Calculated properties

* gas-phase dissociative ionization e⁻ + 4-NCC6H4NH2 → C6H6N (SMILES Nc1cc[c]cc1) + CN⁺ + 2 e⁻, parent molecule: 4-aminobenzonitrile: r2SCAN-D4//ωB97X-D3(BJ) thermodynamic threshold energy at 0 K 19.68 eV
* amorphous WO3 with 4.1 × 10¹⁴ OH/cm² (model of W native oxide), reaction [C2H3O2]* + Ru(tmm)(CO)3 → [C2H3O2]Ru(tmm)(CO)2* + CO (Ru(tmm)(CO)3 = tricarbonyl(trimethylenemethane)ruthenium) at a full inhibitor layer of acetic acid (bound by AcOH + OH* → C2H3O2* + H2O; 3.4 per nm²), less one molecule per cell,, 1.46 nm² surface unit cell, gas-phase pressure of 10 Pa: transition-state theory on optB88-vdW//r2SCAN+rVV10 (remark: not checked against measurements; an unconfirmed saddle; one patch of a glass that a learned potential made; with estimated vibrations) log10 of the rate constant from the adsorbed state in s⁻¹ at 250 °C -5.9
* wurtzite AlN with 25% La on the cation sublattice, zero external stress, random alloy modelled by one Al36La12N48 SQS: HSE06 hybrid DFT (remark: not checked against measurements) unit-cell parameter a 3.315 angstrom, c-axis lattice constant 5.274 angstrom
* wurtzite-structure AlN with 6.25% cation-site occupancy by hafnium and 2.08% charge-compensating metal-site vacancies, (0001) thin film under +1% biaxial strain, one quasirandom Al44Hf3N48 supercell: r2SCAN+rVV10 (remark: not checked against measurements) longitudinal acoustic velocity along c (open circuit) 9.40 km/s
* SiGe [F-43m], struck Ge lattice atom, struck atom coordinated to 4 Si, 144 atoms per cell, 0 K, momentum transfer along [0.75 0.4 1], 54° off the direction to a bonded atom, Ge lying 3.7 Å downrange at a lateral offset of 1.3 Å: r2SCAN molecular dynamics (remark: not checked against measurements; may depend on the cell's size, as an interstitial ended nearer an image of its vacancy) excess energy of the relaxed damaged cell over the undamaged cell following a recoil of 24.8 eV 6.66 eV
* Si(111), with one F on each top Si atom, etch step (*Si)3SiF + H(g) → (*Si)2SiHF + *Si• (H• breaking the Si-Si back bond), 1.15 nm² cell: HSE06-D3(BJ)//r2SCAN+rVV10 with a ωB97M-V cluster correction (remark: not checked against measurements) E_ads of the reactant prior to reaction (more negative = stronger binding) 0.01 eV
* Bi on Se's site in free-standing monolayer SnSe (puckered): HSE06 hybrid DFT (remark: such sites, shapes and spins missed their lab check) M_tot (spin only, q = +2) 1 μB, shortest Bi–Sn interatomic distance at charge +2 2.98 angstrom, q_Bader(Bi), charge state +2 -0.05 e, M_tot (spin only, q = +1) 0.0 μB, shortest Bi–Sn interatomic distance at charge +1 2.96 angstrom, q_Bader(Bi), charge state +1 -0.23 e
* the reaction CO2* → CO* + O* on Ir(211): r2SCAN+rVV10//rev-vdW-DF2 (remark: the same calculation in rev-vdW-DF2 missed its lab check) activation barrier relative to the adsorbed reactant 0.41 eV, ETS − E(gas-phase reactant) -0.38 eV
* amorphous InGaZnO4 generated with a cooling rate of 270 K/ps, O atom (bonded to 1 Ga and 3 Zn; 3.25 Å from the defect) at an O vacancy (charge 0; the missing O was bonded to 1 In, 1 Ga and 2 Zn; nearest metals In at 1.6 Å, Zn at 1.8 Å, Ga at 2.3 Å, Zn at 2.8 Å and Ga at 3.4 Å): r2SCAN meta-GGA (remark: not checked against measurements; a learned potential made the glass; with the core hole its sign may differ) initial-state ΔBE(O 1s) vs. the O mean in the defect-free film 0.31 eV, O 1s binding energy shift in the initial-state approximation, relative to the same atom without the defect -0.34 eV
* dissociative attachment process e + SbOCl2 → O⁻ + SbCl2 in the gas phase: PBE0-D3(BJ)//ωB97X-D3(BJ) (remark: not checked against measurements) thermodynamic threshold energy at 0 K 1.57 eV
* glassy Si4O5N2, reaction Si-O + NH3 → Si-NH2 + H-O of one molecule with one Si-O bond, at one Si–O–Si linkage of 91°, 1.65 Å breaking bond selected for a low-energy saddle point, target Si bonded to 2 O and 2 N, leaving O to 2 Si: r2SCAN+rVV10 (remark: a learned potential made the glass) ΔE_ZPE (free gas + empty glass → pre-reactive complex) 0.18 eV, ΔZPE‡ relative to the separated gas molecule and glass host 0.03 eV, ZPE correction to the reaction energy (from the gas-phase molecule and pristine glass) 0.12 eV
* alpha-quartz silica [P3221], fluorine–phosphorus defect pair (F_O–P_Si), charge +1, spin 1/2, about C1 symmetry, nucleus: O with 1 P at 1.53 Å and 1 Si at 1.68 Å, 1.53 Å from the atom with the most spin: HSE06 hybrid DFT (remark: this charge is never the stable one) smallest-magnitude principal value of the ¹⁷O hyperfine tensor -42.1 MHz, ¹⁷O HFC principal value Aii (second largest in magnitude) -43.7 MHz, ¹⁷O A-tensor eigenvalue of largest magnitude -99.9 MHz, core-polarisation term of the isotropic ¹⁷O HFCC 14.2 MHz